Simulation summary

## Mn₃Co₃AsP₂ [P-62m], +2.25% [1-100]/[11-20] shear strain
DFT (PBE) results
total magnetic moment per atom: 1.0 μB per atom

## TaMoN₂ [P-6]
DFT (PBE) results
calculated Eg: 0.0 eV

## Mg₄ZrGeO₈ [C2/m]
DFT (PBE) results
enthalpy of formation: -2.5 eV/atom

## CoPd [R-3m], -1.5% biaxial strain in the (10-10) plane
DFT (PBE) results
cell volume per atom: 13 Å^3/atom